First-principles data

Ga2IrCu (No. 225) by PET-OMAD-S (machine-learned potential) => lowest zone-center optical phonon frequency (negative if imaginary) 73.52 cm-1
titanium digermanide (TiGe2) (No. 139) by SevenNet-0 (machine-learned potential) => lowest zone-center optical phonon frequency (negative if imaginary) 80.99 cm-1
B5P3Sb2 (No. 160), +3% biaxial strain in the (0001) plane by r²SCAN => lowest zone-center optical phonon frequency (negative if imaginary) 83.99 cm-1
Mn2Ge (No. 194), +1.5% shear strain between [0001] and [11-20] by MACE-MPA-0 (machine-learned potential) => lowest zone-center optical phonon frequency (negative if imaginary) -51.96 cm-1